According to PBEsol, Y2CuAgSe4 (space group Pm) has an excess enthalpy over a mechanical mixture of P3m1 YCuSe2 and P3m1 YAgSe2 of 6.254 meV atom⁻¹.